{"formula": "PbO₂", "sg": "I4₁/amd", "xc": "hybrid DFT (HSE06)", "E_f [eV atom⁻¹]": -0.69, "experiment": "PbO2 (tetragonal, P42/mnm): formation enthalpy -277.4 kJ/mol, or -0.9584 eV/atom (298 K)"}
{"formula": "rocksalt BiSc", "sg": "Fm3̄m", "xc": "DFT (LDA)", "E_f [eV atom⁻¹]": -0.78}
{"formula": "Ga₅Ti₄Sc", "sg": "P4/mmm", "xc": "MS0", "remark": "doubtful: it includes the strain energy of another functional's geometry", "E_f [eV atom⁻¹]": -0.56}
{"formula": "Pb₂TlKBr₆", "sg": "R3", "xc": "PET-OMAD-S (machine-learned potential)", "E_f [eV atom⁻¹]": -1.16}
{"formula": "La₃TeO₃", "sg": "R3̄", "xc": "rMS-RPBEl", "remark": "doubtful: it includes the strain energy of another functional's geometry", "E_f [eV atom⁻¹]": -2.82}
{"formula": "AlCo₆Mn₅", "sg": "Cmmm", "xc": "DFT (PBEsol)", "E_f [eV atom⁻¹]": -0.11}
{"formula": "RhCu5", "sg": "Amm2", "xc": "TM", "remark": "doubtful: it includes the strain energy of another functional's geometry", "E_f [eV atom⁻¹]": 0.05}
{"formula": "AgCu₂Pd", "sg": "P4/mmm", "xc": "hybrid DFT (HSE06)", "E_f [eV atom⁻¹]": -0.11}
{"formula": "V₂BiF₉", "sg": "P321", "xc": "DFT (PBEsol)", "E_f [eV atom⁻¹]": -2.68}
{"formula": "In₄SeS₂", "sg": "R3̄m", "xc": "DFT (LDA)", "remark": "doubtful: it includes the strain energy of another functional's geometry", "E_f [eV atom⁻¹]": -0.46}
{"formula": "ZnSn₂PbSe₄", "sg": "P2/m", "xc": "DFT (PBEsol)", "E_f [eV atom⁻¹]": -0.40}
{"formula": "CsCoBr3", "sg": "Pm-3m", "xc": "PET-OMat-S (machine-learned potential)", "remark": "not the ground state", "E_f [eV atom⁻¹]": -0.96}
{"formula": "HgPb₂SSe₂", "sg": "Cmc2₁", "xc": "SCAN", "remark": "doubtful: it includes the strain energy of another functional's geometry", "E_f [eV atom⁻¹]": -0.39}
{"formula": "HfBaSe₃", "sg": "P6₃/mmc", "xc": "hybrid DFT (HSE06)", "remark": "doubtful: it includes the strain energy of another functional's geometry", "E_f [eV atom⁻¹]": -1.83}
{"formula": "Ge₃Sn₃Se₄Te₂", "sg": "C2/m", "xc": "DFT (PBEsol)", "E_f [eV atom⁻¹]": -0.22}
{"formula": "NiAg2CuIn2", "sg": "P3m1", "xc": "optB86b-vdW", "remark": "doubtful: it includes the strain energy of another functional's geometry", "E_f [eV atom⁻¹]": 0.03}
{"formula": "AuTiF₆", "sg": "Fm3̄m", "xc": "DFT (PBEsol)", "E_f [eV atom⁻¹]": -2.29}
{"formula": "PtMo₂VS₈", "sg": "P2/m", "xc": "MACE-MPA-0 (machine-learned potential)", "remark": "doubtful: it includes the strain energy of another functional's geometry", "E_f [eV atom⁻¹]": -0.50}
{"formula": "Sc₄As₃N", "sg": "Pm3̄m", "xc": "PET-OMat-S (machine-learned potential)", "E_f [eV atom⁻¹]": -1.17}
{"formula": "Heusler TiPd2Al", "sg": "Fm-3m", "xc": "RPA@PBEsol", "remark": "doubtful: it includes the strain energy of another functional's geometry", "E_f [eV atom⁻¹]": -0.78}
{"formula": "V₃BC₃", "sg": "Imm2", "xc": "PET-OMat-S (machine-learned potential)", "E_f [eV atom⁻¹]": -0.05}
{"formula": "Ti4WCu3", "sg": "P4/mmm", "xc": "DFT (LDA)", "remark": "doubtful: it includes the strain energy of another functional's geometry", "E_f [eV atom⁻¹]": -0.03}
{"formula": "Ga₂Zn₂S₂Se₃", "sg": "P3̄m1", "xc": "rev-vdW-DF2", "E_f [eV atom⁻¹]": -0.62}
{"formula": "TaTi₅Sb₂", "sg": "P4̄m2", "xc": "DFT (PBEsol)", "E_f [eV atom⁻¹]": -0.38}